{"formula": "a (110) superlattice of perovskite BaTiO3 and BaZrO3", "case": "2 and 2 cation planes in turn, stress-free", "xc": "DFT (LDA)", "remark": "not checked against measurements", "energy relative to 0.5 perovskite BaTiO3 + 0.5 perovskite BaZrO3 [meV per formula unit]": 32.7}
{"formula": "hexagonal VN", "sg": "#187", "case": "vacancy-mediated migration of silicon, substitutional on the N site, paired with V_N", "xc": "DFT (r2SCAN)", "remark": "not checked against measurements; a structure wasn't relaxed in its final electronic state; an upper bound; activation energies built on it missed their lab check", "migration barrier (within the (001) plane) [eV]": 3.72, "upper bound on the migration barrier (in all three dimensions) [eV]": 4.71, "top of the highest hop in which the guest moves (above the lowest guest-vacancy pair) [eV]": 1.55}
{"formula": "(001) facet of monoclinic-phase HfO2, fluorinated to 7.6 bridging F per nm²", "case": "surface Hf atom (bonded to 4 O and 2 F, and to F of the adsorbate; 1.1 Å below the adsorbate-free surface's top heavy atom) beside intact adsorbed CHF3, coverage = 0.95/nm2", "xc": "PBEsol ΔSCF on r2SCAN+rVV10 geometries", "remark": "its lab check passed, but had no case like this; one of several forms of this termination; the surface is metastable, as it has a lower form; less sure for a transition metal in a compound", "core-level Hf 4f7/2 binding-energy shift (relative to the substrate's own line) [eV]": 0.24}
{"formula": "4H-SiC", "sg": "#186", "case": "fluorine–scandium complex (F_i–Sc_Si), ground-state structure at each charge state q", "xc": "DD-r2SCAN", "remark": "not checked against measurements", "relaxation volume (charge +1, Fermi level at the valence band top) [Å³]": 18.6, "relaxation volume (charge +1, Fermi level at the conduction band bottom) [Å³]": 19.1, "slope of the formation energy with tensile biaxial strain in the (001) plane (charge +1, Fermi level at the valence band top) [meV/%]": -447, "slope of the formation energy with tensile strain under uniaxial stress along [100] (charge +1, Fermi level at the valence band top, minimum over orientations) [meV/%]": -183, "slope of the formation energy with tensile strain under uniaxial stress along [100] (charge +1, Fermi level at the valence band top, maximum over orientations) [meV/%]": -169}
{"formula": "TiN", "sg": "Fm-3m", "case": "Hf migration by the vacancy mechanism, on Ti's site, paired with a vacancy of Ti", "xc": "RPBE on r2SCAN geometries", "remark": "not checked against measurements; activation energies built on it missed their lab check", "migration barrier (in all three dimensions) [eV]": 4.39, "top of the highest hop in which the guest moves (above the lowest guest-vacancy pair) [eV]": 4.39}
{"formula": "the aqueous cleavage of the In-N bond of InCl2(H2O)-NHIn(OH)2(H2O) (a cluster model of InN) by water", "case": "3 further explicit waters, in pure water, hydrolysis", "xc": "ωB97M-V/SMD//B3LYP-D4", "remark": "this method missed its lab check; the metal has fewer neighbors than in many solids, so may react far more easily than its film; the metal may hold too few waters; ωB97M-V's barriers on metals are below measured ones; forms with a further bridge, which can be much lower, were left out", "gas-phase electronic part of the Gibbs energy barrier at 25 °C [kJ/mol]": 115.7, "continuum solvation part of the Gibbs energy barrier at 25 °C [kJ/mol]": -42.5, "zero-point part of the Gibbs energy barrier at 25 °C [kJ/mol]": -8.7, "thermal enthalpy part of the Gibbs energy barrier at 25 °C [kJ/mol]": 2.0, "entropic (-TΔS) part of the Gibbs energy barrier at 25 °C [kJ/mol]": -6.7}
{"formula": "gas-phase formation of RhHCl2 and SiH3SiH2Cl from RhCl3 and Si2H6 via ligand exchange", "xc": "transition-state theory with Eckart tunneling on ωB97M-V//ωB97X-D3(BJ)", "remark": "not checked against measurements; in ωB97M-V at 300 °C it's limited by collisions, so only an upper bound; a ground state's spin is unsure; needs a change of spin, so may be far slower; overstated, as the saddle lies below the reactants; a path in another spin may be far faster", "log10 of the rate constant in cm³ molecule⁻¹ s⁻¹ (100 °C, triplet path, high-pressure limit)": -9.5, "log10 of the rate constant in cm³ molecule⁻¹ s⁻¹ (200 °C, triplet path, high-pressure limit)": -9.5, "log10 of the rate constant in cm³ molecule⁻¹ s⁻¹ (300 °C, triplet path, high-pressure limit)": -9.5, "log10 of the rate constant in cm³ molecule⁻¹ s⁻¹ (400 °C, triplet path, high-pressure limit)": -9.8}
{"formula": "amorphous indium gallium zinc oxide with an atomic ratio of In:Ga:Zn = 4:1:1", "case": "O atom (bonded to 2 In and 1 Ga; 3.13 Å from the defect) at an O vacancy holding one H (charge -1; as H on metal; the missing O was bonded to 4 In; nearest metals In at 1.8 Å, In at 2.1 Å, In at 2.5 Å, In at 2.5 Å and Ga at 3.4 Å)", "xc": "HSE06 on r2SCAN geometries", "remark": "such values missed their lab check; a learned potential made the glass; it may ionize in a larger cell; metals trap two of the electrons, and in HSE06 such forms are almost never as stable as charge +1", "quadrupole coupling C_Q of ¹⁷O [MHz]": 5.23}
{"formula": "diffusion of the interstitial F along the (114)[1-10] symmetric tilt grain boundary in C11b MoSi2", "xc": "DFT-PBEsol", "remark": "not checked against measurements; some host atoms leave their sites in the lowest form", "segregation energy from the same defect in bulk MoSi2 (negative if bound) [eV]": -3.26}
{"formula": "bare Al(111)", "case": "band of the symmetric Al-Mo stretch of Mo bonded to four Al and four Cl (mixed with the motion of the slab's own bonds; Al-Cl stretch of Cl bonded to Al and Mo; one mode per cell) at the reacting site before the step MoCl4* → MoCl3* + Cl* (earlier: MoCl5 dissociates at its bond to Cl), 1.1 nm² cell", "xc": "rev-vdW-DF2", "remark": "such values missed their lab check in r2SCAN+rVV10", "harmonic wavenumber [cm-1]": 331}
{"formula": "α-cristobalite SiO2(101) surface with 4.9 single silanol groups per nm²", "case": "band of the bend of SiH bonded to two N and O (mixed with the torsion of OH bonded to Si; the lower in wavenumber of 2 such; one mode per cell) at the reacting site after the step Hf-O-H* + SiH(NMe2)3 → Hf-O-SiH(NMe2)2* + HNMe2 (earlier: HfCl4 binds at O-H and loses Cl as HCl, then H2O replaces the grafted group's Cl with OH, releasing HCl (three times)), simulation cell of 1.6 nm²", "xc": "DFT-PBEsol", "remark": "such values missed their lab check in r2SCAN+rVV10; the product may have lower forms", "harmonic wavenumber [cm-1]": 758}
{"formula": "zinc blende AlN co-doped with 12.5% Zn and 4.17% W on the cation sites", "case": "zero stress, one Al40Zn6W2N48 special quasirandom structure (SQS)", "xc": "r2SCAN+rVV10", "effective coordination number of Al": 3.9, "mean bond length of Al [Å]": 1.889, "effective coordination number of Zn": 3.7, "mean bond length of Zn [Å]": 2.002, "effective coordination number of W": 3.9, "mean bond length of W [Å]": 1.868}
{"formula": "aqueous [Ru(C2H4NO2)2(OH)(H2O)]", "case": "octahedral, doublet, ligand bound by 2 amine N and 2 carboxyl O; ligand, in any protonation state: glycinate", "xc": "B3LYP-D4/C-PCM with no outer waters", "O-H bond length of the most positive H [Å]": 0.972, "zero-point energy [kJ/mol]": 476.8, "coordination number of Ru": 6}
{"formula": "CH3CH(CH3)O(ads) → CH3CHCH3(ads) + O(ads) on Ti5Si3(0001) with mixed Si/Ti termination", "xc": "optB88-vdW//rev-vdW-DF2", "remark": "not checked against measurements; the program warned about an electronic state; an adsorbed atom has sunk below the surface", "reaction energy (each species adsorbed separately) [eV]": -2.32}
{"formula": "atomic H adsorbed on Si-terminated NiSi2(111) precovered with 13.0 Si per nm²", "case": "1.15 nm² cell", "xc": "optB88-vdW//rev-vdW-DF2", "remark": "the same calculation in rev-vdW-DF2 missed its lab check on clean surfaces", "formation energy (against H2(g)) [eV]": -0.35, "change in adsorption energy from the clean surface (positive if weaker) [eV]": -0.05}
{"formula": "CH3N(CH3)CH2C(CH2)O adsorbed on Ni/Si-terminated NiSi(010) (axes b < a < c)", "xc": "optB88-vdW//rev-vdW-DF2", "remark": "the same calculation in rev-vdW-DF2 missed its lab check", "formation energy (against CH4(g), H2O(g), NH3(g) and H2(g)) [eV]": 3.34}
{"formula": "bixbyite In2O3", "sg": "#206", "case": "hydrogen–zinc complex (H_i–Zn_In), 6-fold O-coordinated In site, mean distance 2.19 Å, total magnetic moment 1 μB for q = +1 and 0 μB for q = 0, metastable configuration for q = +1", "xc": "HISS", "remark": "the carrier changes its orbital on the way; such barriers missed their lab check, and real ones can be far lower", "classical capture barrier from the configuration-coordinate curves (electron capture at charge +1) [eV]": 0.27, "Marcus capture barrier (electron capture at charge +1) [eV]": 0.47}
{"formula": "the reaction CH2C(C)CH* → CH2CC* + CH* on Al/Cu-terminated η2-CuAl(001) (axes b < c < a)", "xc": "r2SCAN+rVV10//rev-vdW-DF2", "remark": "not checked against measurements", "reaction energy (each species adsorbed separately) [eV]": -0.28}
{"formula": "amorphous Ga-Zn-O with Ga:Zn = 5:1", "case": "Ga atom (bonded to 4 O; 3.28 Å from the defect) at interstitial H (charge -1; as H on metal; nearest metals Zn at 1.7 Å, Ga at 1.7 Å, Zn at 2.8 Å, Ga at 3.1 Å and Ga at 3.1 Å)", "xc": "HSE06 on r2SCAN geometries", "remark": "such values missed their lab check; a learned potential made the glass; usually not the lowest form at this charge", "quadrupole coupling C_Q of ⁷¹Ga [MHz]": 7.5}
{"formula": "trigonal Ni2Al3", "sg": "#164", "case": "F bound to the Ni vacancy, F coordinated by 2 Al, vacancy formation energy included, F referenced to F2 gas and removed Ni to elemental Ni", "xc": "r2SCAN+rVV10 on rescaled r2SCAN geometries", "remark": "not checked against measurements", "solution energy (without zero-point energy) [eV]": -1.58, "solution energy (with zero-point energy from r2SCAN) [eV]": -1.56}
{"formula": "cubic TaC", "sg": "#225", "case": "indium substitutional on carbon", "xc": "DFT (r2SCAN)", "Bader charge of In [e]": -0.58, "magnetic moment of In [μB]": 0, "relaxation volume [Å³]": 18.1, "shortest In-Ta distance [Å]": 2.51, "shortest In-C distance [Å]": 3.16}
{"formula": "monoclinic ScAl7N8", "sg": "#8", "case": "bismuth substitutional on scandium, ordered phase of the alloy", "xc": "r2SCAN with HSE06 band edges", "highest stable charge [e]": 2}
{"formula": "O vacancy near the amorphous La2O3/amorphous HfO2 interface", "case": "distance to interface 1 = 3.5 Å, in a-La2O3, La coordination number 4", "xc": "hybrid DFT (HSE06)", "remark": "one site in one model; the glass itself may hold the carrier; a lower electronic state wasn't relaxed; includes a wider rearrangement of the stack; not converged with the cell's size; this method missed its lab check", "transition level above valence band of amorphous La2O3 (0/-2) [eV]": 4.46, "transition level below conduction band of amorphous La2O3 (0/-2) [eV]": 0.27, "transition level above valence band of amorphous HfO2 (0/-2) [eV]": 5.16, "transition level below conduction band of amorphous HfO2 (0/-2) [eV]": 0.40}
{"formula": "La- and Cl-doped o-ZrO2 (Pca2₁), La on 6.25% of cation sites and Cl on 3.12% of anion sites", "case": "no applied stress, one quasirandom Zr30La2O62Cl2 supercell, lowest-energy route found for polarity inversion of 32 f.u., path unconstrained", "xc": "HSE06 on r2SCAN+rVV10 geometries", "remark": "the saddle is unconfirmed", "calculated band gap (at the transition state) [eV]": 5.17}
{"formula": "amorphous Ga-Zn-O with Ga:Zn = 2:1", "case": "Zn atom (with a share of the trapped electrons; neighbours O at 1.90, 2.01 and 2.46 Å; nearest metal Ga at 2.36 Å; 2.55 Å from the defect) at interstitial H (charge -1; as a hydroxyl; nearest metals Ga at 2.4 Å, Zn at 2.5 Å, Zn at 2.6 Å, Zn at 2.6 Å and Ga at 2.7 Å)", "xc": "HSE06 on r2SCAN geometries", "remark": "such values missed their lab check; a learned potential made the glass; metals trap two of the electrons; includes a lasting rearrangement of the glass", "quadrupole coupling C_Q of ⁶⁷Zn [MHz]": 40.0, "field-gradient asymmetry η": 0.64}
{"formula": "AlN (0001) face with adsorbed fluorine (F/top-layer Al atomic ratio = 0.75)", "case": "surface Al atom (bonded to F and 2 N, and to F of the adsorbate; 1.8 Å below the adsorbate-free surface's top heavy atom) beside reacted CF2 (split into C (on Al and N) and 2 × F (on Al)), coverage = 1.00/nm2", "xc": "r2SCAN+rVV10", "remark": "the slab has an unscreened polarization field; other products may be lower", "bond length Al-F [Å]": 1.65, "shortest bond length Al-N [Å]": 1.82, "longest bond length Al-N [Å]": 1.83, "bond length Al-F (to the adsorbate) [Å]": 1.87}
{"formula": "Mg at the (10-13)[1-210] symmetric tilt grain boundary in hcp Ru", "case": "dopant on Ru site, 4.5 dopant atoms/nm²", "xc": "DFT (r2SCAN)", "shortest Mg-Mg distance [Å]": 2.70, "shortest Mg-Ru distance [Å]": 2.78, "Bader charge of the Mg solute [e]": 1.57, "expansion normal to the boundary, relative to the clean one [Å]": 0.11}
{"formula": "gaseous ZrClI", "case": "name: chloroiodozirconium", "xc": "binary-encounter-Bethe (BEB) theory on G0W0 levels//ωB97X-D3(BJ)", "remark": "not checked against measurements", "peak total electron-impact ionization cross section [Å²]": 14.7, "electron energy at the peak of the ionization cross section [eV]": 57}
{"formula": "gas-phase reaction cyclo[C(CO)CHCHCHCH] → cyclo[CCHCHCHCH] + CO", "xc": "CCSD(T)//PBE0-D3(BJ)", "remark": "not checked against measurements", "reaction enthalpy at 298 K [kJ/mol]": 290.6}
{"formula": "pristine (001) facet of C54-type TiSi2", "case": "surface Ti atom (bonded to 7 Si, and to N and Ti of the adsorbate; 0.2 Å above the adsorbate-free surface's top heavy atom) beside reacted Ti(NEtMe)4 (split into C9H24N3Ti (on Si and Ti) and C3H8N (on Ti)), coverage = 0.64/nm2", "xc": "r2SCAN+rVV10", "remark": "the thin slab distorts; the surface is metastable, as it has a lower form; other products may be lower", "shortest bond length Ti-Si [Å]": 2.68, "longest bond length Ti-Si [Å]": 2.82, "bond length Ti-N (to the adsorbate) [Å]": 1.98, "bond length Ti-Ti (to the adsorbate) [Å]": 3.40}
{"formula": "inward hopping of H at the Al termination of RuAl(100)", "case": "most weakly bound atom of a 9.8 atoms/nm² H adlayer (7 per cell), the rest remaining adsorbed, from its most stable subsurface site within 2.15 Å of the surface to its most stable site at a depth of 2.15–4.3 Å", "xc": "BEEF-vdW on rescaled rev-vdW-DF2 geometries", "remark": "not checked against measurements; not the effective barrier, as the route passes a lower minimum that would trap the atom", "energy of the saddle point relative to the starting site (without zero-point energy) [eV]": 0.20}
{"formula": "amorphous InGaZnO4 quenched at 270 K/ps", "case": "O atom (bonded to 1 In, 2 Ga and 1 Zn; 2.93 Å from the defect) at interstitial H (charge +1; as a hydroxyl; nearest metals Ga at 2.4 Å, Zn at 2.5 Å, Ga at 3.2 Å, Ga at 3.3 Å and In at 3.4 Å)", "xc": "DFT (r2SCAN)", "remark": "not checked against measurements; a learned potential made the glass; without the cell's charged background, about 0.2 eV higher per unit of positive charge; with the core hole its sign may differ", "initial-state O 1s binding-energy shift (relative to its element's mean in the defect-free film) [eV]": 0.79, "initial-state O 1s binding-energy shift (relative to the same atom without the defect) [eV]": 0.07}